First-principles data

We ran r2SCAN+SOC on electrons in Sb4SiTe7 (P-3m1) (remark: The undoped crystal's own electrons and holes change the coefficient by 10 μV/K or more up to 10¹⁹ per cm³ at 300 K, up to 10¹⁹ at 600 K and up to 10²⁰ at 900 K, and the second set's often at heavier doping and lower temperature too. Those values, of which some even have their sign reversed, hang on the gap, and on giving electrons and holes the same relaxation time. r2SCAN usually makes a gap too narrow. HSE06 gives these bands a gap of 0.08 eV) and found that its thermoelectric power at 300 K and a carrier density of 1e+18 cm⁻³ is -22 uV/K and its thermoelectric power at 300 K and a carrier density of 1e+21 cm⁻³ is -43 uV/K. When holes in Si (Ia-3) is calculated with HSE06+SOC, the thermoelectric power at 300 K and a carrier density of 1e+18 cm⁻³ is -8 uV/K, the thermoelectric power at 300 K and a carrier density of 1e+19 cm⁻³ is 35 uV/K, the thermoelectric power at 300 K and a carrier density of 1e+20 cm⁻³ is 99 uV/K and the thermoelectric power at 300 K and a carrier density of 1e+21 cm⁻³ is 27 uV/K. We ran HSE06+SOC on holes in C14 HfAl2 (P63/mmc) and found that its thermoelectric power at 300 K and a carrier density of 1e+20 cm⁻³ is -5 uV/K. When holes in SrIn2N2 (P63/mmc) is calculated with r2SCAN+SOC (remark: The undoped crystal's own electrons and holes change the coefficient by 10 μV/K or more up to 10¹⁹ per cm³ at 900 K, and the second set's often at heavier doping and lower temperature too. Those values hang on the gap, and on giving electrons and holes the same relaxation time. r2SCAN usually makes a gap too narrow. HSE06 gives these bands a gap of 1.12 eV), the thermoelectric power at 300 K and a carrier density of 1e+21 cm⁻³ is 32 uV/K. We ran HSE06+SOC on electrons in MgS (R3m) and found that its thermoelectric power at 300 K and a carrier density of 1e+18 cm⁻³ is -325 uV/K and its thermoelectric power at 300 K and a carrier density of 1e+19 cm⁻³ is -144 uV/K. When conduction-band electrons in orthorhombic TaNiB$_{2}$ (Pnma) is calculated with r2SCAN+SOC (remark: The undoped crystal's own electrons and holes change the coefficient by 10 μV/K or more up to 10²¹ per cm³ at 300 K, up to 10²¹ at 600 K and up to 10²¹ at 900 K, and the second set's often at heavier doping and lower temperature too. Those values, of which some even have their sign reversed, hang on the overlap, and on giving electrons and holes the same relaxation time. r2SCAN can close a real gap. HSE06 gives these bands no gap), the thermoelectric power at 300 K and a carrier density of 1e+18 cm⁻³ is 2 uV/K, the thermoelectric power at 300 K and a carrier density of 1e+19 cm⁻³ is 2 uV/K and the thermoelectric power at 300 K and a carrier density of 1e+20 cm⁻³ is 2 uV/K. When holes in orthorhombic Sc$_{2}$GeS$_{4}$ (Pnma) is calculated with HSE06+SOC, the thermoelectric power at 300 K and a carrier density of 1e+21 cm⁻³ is 26 uV/K. We ran r2SCAN+SOC on holes in alpha-AuSe (remark: The undoped crystal's own electrons and holes change the coefficient by 10 μV/K or more up to 10²¹ per cm³ at 300 K, up to 10²¹ at 600 K and up to 10²¹ at 900 K, and the second set's often at heavier doping and lower temperature too. Those values, of which some even have their sign reversed, hang on the overlap, and on giving electrons and holes the same relaxation time. r2SCAN can close a real gap. HSE06 gives these bands no gap) and found that its thermoelectric power at 300 K and a carrier density of 1e+18 cm⁻³ is -4 uV/K and its thermoelectric power at 300 K and a carrier density of 1e+19 cm⁻³ is -4 uV/K.